Computed values

amorphous Ga-Zn oxide (Ga:Zn = 2:1), Zn atom (neighbours O at 2.01, 2.01, 2.01 and 2.01 Å; nearest metal Zn at 2.72 Å; 6.38 Å from the defect) at an O vacancy holding one H (charge 0; as H on metal; the missing O was bonded to 2 Ga and 1 Zn; nearest metals Ga at 1.8 Å, Ga at 1.9 Å, Zn at 3.3 Å, Ga at 3.3 Å and Ga at 3.3 Å) / HSE06 on r²SCAN geometries (remark: a learned potential made the glass; the structure isn't a minimum in HSE06; it may ionize in a larger cell; this form is never the stable one in HSE06) / atomic s spin population ρs in the PAW sphere 0.005 electrons / p contribution to the atom's net spin in its projector augmented-wave (PAW) sphere 0.002 electrons / atomic d spin population ρd within the PAW radius 0.000 electrons
α-AlF3(01-12) with an added AlF3 monomer, ligand transfer F* + CCl4 → Cl* + CFCl3, which hands Cl to the added Al atom (originally bonded to 5 F), 1.92 nm^2 surface supercell / r²SCAN+rVV10 (remark: not checked against measurements) / ΔE_ads before reaction (negative if bound) -0.73 eV / energy change of reaction, separated reactants to products after desorption 0.05 eV / reaction energy from the separated reactants to the adsorbed products, before desorption 0.64 eV
hydroxylated anatase TiO2 (001) facet with 4.7 singly coordinated OH groups per nm², surface Ti atom (bonded to 5 O, and to I of the adsorbate; 1.6 Å below the adsorbate-free surface's top heavy atom; one of 3 alike) beside intact adsorbed HfI4, coverage = 0.78/nm2 / HSE06 ΔSCF on r²SCAN+rVV10 geometries (remark: its lab check passed, but had no case like this; the real surface's full reconstruction is left out; its calibration, in a metal, may not carry over; less sure, as electrons probably drifted into a level that the hole pulls down; less sure for a transition metal in a compound) / Ti 2p3/2 BE (vs. E_vac of the adsorbate-free surface, one-point calibration to experiment) 463.39 eV
hydroxylated hexagonal La2O3(0001), with 10.0 OH per nm², reaction O-H* + O-AlMe2* → (O)2AlMe* + CH4 (later ligand exchange; following O-H* + AlMe3 → O-AlMe2* + CH4; the grafted Al is bonded to one O and one OH of the surface), 1.20 nm² cell / RPBE//r²SCAN+rVV10 (remark: r2SCAN+rVV10 missed its lab check on barriers; may be largely strain; other bonds change too) / forward reaction barrier, Ea,fwd 1.36 eV / Ea,rev (from adsorbed products) 1.68 eV
hydroxylated (101) face of α-cristobalite SiO2 with 4.9 OH nm⁻² present as single silanols, band of the Si-O stretch of O bonded to Hf and Si (mixed with the Hf-O stretch of O bonded to Hf and Si; bend of OH bonded to Si; one mode per cell) at the reacting site after the step Si-O-H* + HfCl4 → Si-O-HfCl3* + HCl (earlier: SiCl4 binds at O-H and loses Cl as HCl, then H2O replaces the grafted group's Cl with OH, releasing HCl (three times)), supercell cross-section 1.6 nm² / PBEsol (remark: the product may have lower forms) / avg. bond length (stretching bonds) 1.641 angstrom
otherwise clean Si(001)-2×1, with one P atom in the nearest like top site that isn't bonded to the site, reaction SiH2Cl* → SiH2* + Cl* (decomposition of an adsorbed fragment; the group's Cl moves to a surface Si atom that is three or more bonds from its site, and its Si atom bonds to a surface Si atom that is two bonds from its site) at the two atoms of one dimer (Si-SiH2Cl and Si-Cl), 2.36 nm² cell / HSE06-D3(BJ)//r²SCAN+rVV10 (remark: r2SCAN+rVV10 missed its lab check on barriers; a state with two lone dangling bonds may have a lower, spin-polarized form; may be too high, as neighbouring dimers tilt alike at a saddle; the reference surface relaxed to a lower form) / forward reaction barrier, Ea,fwd 0.69 eV
orthorhombic (Pca2_1) ZrO2(001) ferroelectric capacitor with Ti-terminated TiN(111) electrodes at zero bias, 8 cation planes thick, rock-salt TiN strained to fit the film, abrupt single-domain model, polarization counted from cubic fluorite, with 1/2 O removed for each outermost cation at its top interface, polarized away from the top interface, planes counted from the interface that the polarization points away from / r²SCAN+rVV10 (remark: not checked against measurements) / electronic density of states D(EF) in cation layer 7 0.095 per eV per cation / electronic density of states D(EF) in cation layer 8 0.25 per eV per cation
aqueous cleavage of the Si-O bond of Si(OH)3-OH by water (helped by H2PO4⁻), 1 M etchant, 3 more waters treated explicitly, associative channel / r²SCAN-D4/SMD//B3LYP-D4 (remark: this method missed its lab check) / relative Gibbs energy of the pre-reactive complex (25 °C, separated reactants as zero) -6.8 kJ mol⁻¹ / ΔG for forming the first intermediate, an adduct, from the separate reactants at 25 °C 48.3 kJ mol⁻¹ / Gibbs free energy change from the isolated reactants to the second transition state (hydrogen transfer) at 25 °C 49.9 kJ mol⁻¹ / relative free energy at 25 °C of the adduct formed as the second intermediate, with the sum of the isolated reactants set to zero 43.5 kJ mol⁻¹ / ΔG‡ for Si-O bond cleavage via TS3 measured from the separated reactants at 25 °C 53.2 kJ mol⁻¹ / G(product complex) − G(separated reactants) at 25 °C 4.2 kJ mol⁻¹
non-crystalline In–Ga–Zn oxide with [In]:[Ga]:[Zn] = 1:3:6, O atom (neighbours Zn at 1.89 Å (which has 4 O), Zn at 1.89 Å (4 O), In at 2.02 Å (5 O)), quenched sample no. 7, free of defects / r²SCAN ΔSCF (remark: not checked against measurements; a learned potential made the glass) / EB(O 1s) − ⟨EB(O 1s, defect-free film)⟩ -0.64 eV
a-In-Ga-O (cation ratio In:Ga = 1:5), Ga atom (bonded to 4 O; to 5 O without the defect; 3.83 Å from the defect) at interstitial H (charge -1; as a hydroxyl; nearest metals Ga at 2.3 Å, Ga at 2.5 Å, Ga at 2.6 Å, Ga at 2.7 Å and Ga at 2.7 Å) / LAK on r²SCAN geometries (remark: such values missed their lab check; a learned potential made the glass; metals trap two of the electrons, and in HSE06 such forms are almost never as stable as charge +1; includes a lasting rearrangement of the glass) / ⁷¹Ga NMR quadrupolar coupling parameter C_Q -23.2 MHz
clean (110) surface of tungsten, C atom (bonded to 3 H and C; one of 3 alike) of intact adsorbed GaEt3, coverage = 0.88/nm2 / PBEsol ΔSCF on r²SCAN+rVV10 geometries (remark: its lab check passed, but had no case like this; at best metastable, as a reacted form is lower) / C 1s binding energy (referenced to the Fermi level, calibrated to one measured line) 284.51 eV
a-In-Zn-O (cation ratio In:Zn = 2:1), Zn atom (bonded to 3 O and 1 H; to 4 O without the defect; 1.67 Å from the defect) at an O vacancy holding one H (charge -1; as H on metal; the missing O was bonded to 2 In and 2 Zn; nearest metals Zn at 2.1 Å, Zn at 2.2 Å, In at 2.5 Å, In at 2.5 Å and In at 3.2 Å) / r2SCAN (remark: not checked against measurements; a learned potential made the glass; the structure isn't a minimum in HSE06; it may ionize in a larger cell; metals trap two of the electrons, and in HSE06 such forms are almost never as stable as charge +1; includes a lasting rearrangement of the glass; without the cell's charged background, about 0.2 eV higher per unit of positive charge; with the core hole its sign may differ) / Zn 1s XPS binding energy shift (initial-state approximation) referenced to the mean of all Zn sites in the defect-free film 0.51 eV / initial-state Zn 1s core-level binding energy shift relative to the same atom in the defect-free structure 0.49 eV
wurtzite OZn, tellurium substitutional on oxygen, charge +1, spin 1/2, about C1 symmetry, nucleus: Zn with 3 O at 1.93 to 1.94 Å and 1 Te at 2.53 Å, 2.53 Å from the atom with the most spin / DD-PBE0 on HSE06 geometries (remark: the isotropic part lacks core polarization) / a_iso(⁶⁷Zn) -8.96 MHz / Zn-67 anisotropic HFCC A_dip (A∥ = A_iso + 2A_dip) 3.07 MHz
amorphous In-Zn oxide (In:Zn = 1:1), O atom (of those within 4 Å) whose 1s level changes most at an O vacancy holding one H (charge +1) / LAK on r²SCAN geometries (remark: such values missed their lab check; a learned potential made the glass; some sites aren't minima in HSE06; some sites include a lasting rearrangement of the glass) / 21-site mean of the magnitude of C_Q = eQV_zz/h for O-17 2.78 MHz / minimum magnitude of the ¹⁷O quadrupolar coupling constant C_Q over 21 sites 1.51 MHz / greatest magnitude of C_Q = e²qQ/h for ¹⁷O among 21 sites 4.88 MHz / 1σ scatter of absolute ¹⁷O C_Q values over 21 sites 0.91 MHz / ¹⁷O C_Q magnitude (mean of the 7 sites with 2 In and 2 Zn neighbors) 2.71 MHz / ¹⁷O C_Q magnitude (mean of the 7 sites with 3 In and 1 Zn neighbors) 2.42 MHz
β-Si3N4(0001) with 6.0 F and 6.0 NH per nm², recoil ejection of NH from the surface, kick 25° from the outward normal at a random open azimuth to the group NH as a whole, which has 2 N-Si bonds to the surface and whose N lies 1.32 Å below the highest atom, 1.50 nm² cell at 0 K, one trajectory after a recoil of 11.47 eV / r²SCAN molecular dynamics / ΔE_pot at 5.43 fs 3.23 eV / ΔE_pot at 11.43 fs 7.04 eV / ΔE_pot at 20.79 fs 8.25 eV / ΔE_pot at 32.24 fs 8.67 eV / ΔE_pot at 42.5 fs 8.37 eV / ΔE_pot at 53.44 fs 8.17 eV
m-phase HfO2 (P21/c) containing yttrium at 9.38% and vanadium at 9.38% of all cations, fully relaxed, single Hf26Y3V3O64 SQS / LDA (remark: not checked against measurements) / smallest pseudocubic lattice constant 5.045 angstrom / intermediate axis length of the pseudocubic unit cell 5.117 angstrom / max(apc, bpc, cpc) 5.254 angstrom
cubic GaP, palladium substitutional on gallium, lowest-energy configuration for each charge state / DD-r²SCAN (remark: the spin is unsure; not checked against measurements) / relaxation volume in charge state 0 -0.5 Å^3 / dE_f/dε for biaxial strain in the (001) plane, tension positive, q = 0 3 meV/% / strain coefficient of the formation energy for uniaxial stress along [110], tension positive, charge state q = 0 2 meV/%
diffusion of the interstitial F along the Σ3 (112)[1-10] symmetric tilt grain boundary in CsCl-type NiAl / PBEsol (remark: not checked against measurements) / segregation energy relative to the same defect in bulk NiAl (negative = favourable) -0.81 eV
hydroxylated α-Al2O3(0001) surface with 15.3 bridging OH groups per nm², gain peak (mostly the scissor of CH2 bonded to C and Si) in the infrared difference spectrum (after less before, reacting groups only, field normal to the surface, 20 cm-1 line width) of the step O-H* + Si(nPr)Cl3 → O-Si(nPr)Cl2* + HCl, supercell cross-section 1.4 nm² / r²SCAN+rVV10 (remark: not checked against measurements; the product may have lower forms) / gain in integrated IR intensity per cell, taken as that of one line of matching height 1.3 km/mol
gaseous CoCp(OH2), name: aqua(cyclopentadienyl)cobalt / G0W0@ωB97X-D3(BJ)//ωB97X-D3(BJ) (remark: not checked against measurements) / vertical ionization energy from occupied level 1 (counted from the HOMO, degenerate levels as one) 6.0 eV / vertical ionization energy from occupied level 2 (counted from the HOMO, degenerate levels as one) 6.7 eV / vertical ionization energy from occupied level 3 (counted from the HOMO, degenerate levels as one) 6.7 eV / vertical ionization energy from occupied level 4 (counted from the HOMO, degenerate levels as one) 7.5 eV / vertical ionization energy from occupied level 5 (counted from the HOMO, degenerate levels as one) 7.9 eV / vertical ionization energy from occupied level 6 (counted from the HOMO, degenerate levels as one) 8.1 eV
association complex formed by SiH(OCH3)3 and AlH3 in the gas phase before they exchange ligands to yield SiH2(OCH3)2 and AlH2(CH3O), calculated as a singlet / ωB97X-D3(BJ) / silicon–oxygen distance for the bond that the reaction cleaves 1.70 angstrom / Si-O Mayer bond order (bond broken by the reaction) 0.90 / aluminum–hydrogen distance for the bond that the reaction cleaves 1.60 angstrom / Al-H Mayer bond order (bond broken by the reaction) 0.94 / separation of the silicon and hydrogen atoms between which the reaction forms a bond 3.17 angstrom / Si–H Mayer BO (bond made in the reaction) 0.00
Si2H6* → SiH3SiH2* + H* on Co/Si-terminated CoSi(100) with 3.2 Me-amd per nm², 1.56 nm² cell, Me-amd: N,N'-dimethylacetamidinate / optB88-vdW//rev-vdW-DF2 (remark: the same calculation in rev-vdW-DF2 missed its lab check on clean surfaces' barriers; the layer has a lower arrangement that the search missed) / apparent activation energy relative to the gas-phase reactant -0.68 eV
Re monomer on Pd(111) / transition-state theory on RPBE with PBEsol's prefactor (remark: the same calculation in r2SCAN+rVV10 missed its lab check on barriers; functionals disagree on its spin; the slab's magnetism may be an artefact; only a scale, as the barrier is under 3 kT) / rate constant k_hop(25 °C) per path, easiest direction 3.3e+11 s⁻¹ / rate constant k_hop(100 °C) per path, easiest direction 5.3e+11 s⁻¹ / rate constant k_hop(250 °C) per path, easiest direction 9.1e+11 s⁻¹ / rate constant k_hop(400 °C) per path, easiest direction 1.2e+12 s⁻¹
Al3Ru2 (#139), Br trapped at a vacancy of Ru / r²SCAN+rVV10 on rescaled r²SCAN geometries (remark: not checked against measurements; the small cell strains the interstitial, raising its energy) / log₁₀ cv for 50% Br trapping at 100 °C (cv in vacancies per host atom) -63.4 / log₁₀ cv for 50% Br trapping at 400 °C (cv in vacancies per host atom) -35.4 / log₁₀ cv for 50% Br trapping at 800 °C (cv in vacancies per host atom) -22.5
amorphous Ga-Zn oxide (Ga:Zn = 1:1), 36 Ga atoms, defect-free, quenched sample 7 / HSE06 on r²SCAN geometries (remark: such values missed their lab check; a learned potential made the glass) / overall mean magnitude of the ⁷¹Ga NMR quadrupolar coupling C_Q 17.2 MHz / mean absolute value of C_Q (eQV_zz/h) for ⁷¹Ga in the 31 GaO4 units 17.2 MHz / mean absolute value of C_Q (eQV_zz/h) for ⁷¹Ga in the 4 GaO5 units 18.1 MHz
Mo(acac)3 adsorbed on Mo(110) precovered with 8.0 CO per nm², 1.75 nm² cell, acac: acetylacetonate / rev-vdW-DF2 (remark: this method missed its lab check on clean surfaces) / energy of adsorption (negative = exothermic) -3.19 eV / E_ads − E_ads(clean surface), positive if weaker 3.65 eV
zinc blende Si0.5Ge0.5, pair made of a carbon substitutional on silicon and interstitial hydrogen, alloy with ordered site occupancy, spin-only moment 1 μ_B at charge state 0, 0 μ_B at charge state -1, higher-energy metastable configuration at charge state -1 / HISS (remark: the same atoms are lower as another defect; such values missed their lab check) / vertical photoionisation energy for electron release from charge state -1 0.44 eV / Eem for hole capture at q = -1 (vertical, if radiative) 0.92 eV / E_opt (vertical), hole photoionization to the valence band from charge 0 1.31 eV
the gas-phase oxidative addition Rh(C2H4)2(acac) + CH3OH → RhH(C2H4)2(CH3O)(acac), acac: acetylacetonate / ωB97M-V//ωB97X-D3(BJ) (remark: this method missed its lab check on activation energies) / singlet TS enthalpy relative to isolated reactants (T = 298 K) 160.1 kJ mol⁻¹
wurtzite AlN alloyed with Be and Ti at 25% and 25% of the cation sites, respectively, fully relaxed, one Al24Be12Ti12N48 SQS, uniform switching through the layered hexagonal (P6_3/mmc) structure / r2SCAN (remark: the same calculation in r2SCAN+rVV10 missed its lab check; real films switch at far lower fields) / intrinsic coercive field for forward switching, from the steepest slope of the energy path 13.2 MV/cm / intrinsic switching field from the maximum slope of the energy path, backward 11.1 MV/cm
decomposition of Si3H8* to SiH3SiH2* + SiH3* on amidinate-covered Ni/Si-terminated NiSi(111) at 1.3 iPr-amd/nm², 1.54 nm² cell, iPr-amd: N,N'-diisopropylacetamidinate / RPBE//rev-vdW-DF2 (remark: an adsorbed state may be short-lived; only a state on top of the layer, and a chemisorbed one may have been missed; it may split as it lands; the layer rearranges into a higher form than its reference, and a lower one may exist; the reactant is unbound in this method, so this means little) / intrinsic activation energy of the surface step, from the adsorbed reactant 1.89 eV
antimony-doped 2H-WSe2 (P63/mmc) at a doping level of 6.7×10²⁰ atoms/cm³ (2.08% Se-site substitution), non-SOC calculation, bulk layered phase, ordered array of charge-neutral dopants, undoped lattice constants from r2SCAN+rVV10 / r²SCAN on r²SCAN+rVV10 geometries (remark: the same calculation in HSE06 missed its lab check) / calculated ΔEg (undoped host, same hole density, jellium background) 0.008 eV
a-Ga-Zn-O (cation ratio Ga:Zn = 5:1), Ga atom (bonded to 5 O; to 6 O without the defect; 2.43 Å from the defect) at an O vacancy with two H 2.7 and 4.2 Å away (charge +2; as one H on metal and a hydroxyl; the missing O was bonded to 3 Ga; the metals nearest to the vacant site are Ga at 2.0 Å, Ga at 2.1 Å, Ga at 2.4 Å, Ga at 2.8 Å and Ga at 3.4 Å) / r2SCAN (remark: not checked against measurements; a learned potential made the glass; without the cell's charged background, about 0.2 eV higher per unit of positive charge; with the core hole its sign may differ) / Ga 1s XPS binding energy shift (initial-state approximation) referenced to the mean of all Ga sites in the defect-free film -0.43 eV / initial-state Ga 1s core-level binding energy shift relative to the same atom in the defect-free structure 0.16 eV